GGA-PBEsol run on ScIn4GaN6 in C2/m, no. 12, neutral missing N atom (next to 1 Ga, 3 In and 2 Sc), 24-site supercell finished: mean outward NN displacement Δr around the defect = 0.013 Å, largest displacement magnitude among host-lattice atoms = 0.125 Å
GGA-PBE run on TaGa3, (100) surface slab, ~10 Å thick, outermost Ga replaced by Pd finished: DOS within ~0.2 eV of E_F = 0.724 states/eV per atom
GGA-PBEsol run on MoMn(010) slab in Cmmm, no. 65, t_film = 8.5 Å finished: total magnetic moment per atom = 0.77 μB per atom
HSE06@PBE run on N-phase NaNbO3 finished: calculated band gap E_g = 4.58 eV; vs experiment: NaNbO3 (Pbcm): band gap = 3.28 eV (approximate)
r2SCAN+rVV10 run on rock salt PbSe(110) slab, t_film = 13.2 Å finished: calculated lowest direct band-gap energy E_dir = 1.161 eV; vs experiment: bulk PbSe (rocksalt, Fm-3m): smallest direct gap = 0.29 eV (300 K, direct)
r²SCAN run on ordered In0.8Ga0.2As in Cm, no. 8, N replacing As (site 1 of 5), 1 out of 15 finished: lattice constant a = 7.279 Å, cell parameter along the b axis = 4.207 Å, lattice parameter c = 17.36 Å, ⟨d⟩ from the doped site to its 4 NNs = 2.237 Å, change in average atomic volume = -3.809 %
MACE-MPA-0 (machine-learned potential) run on α-SnS in Pnma, (110) surface, 7.6 Å film finished: γ_surf = 0.30 J m-2
GGA-PBE run on C49 TiSi2 in Cmcm, (001) surface, 5.3 Å film finished: DOS within ~0.2 eV of E_F = 0.513 states/eV per atom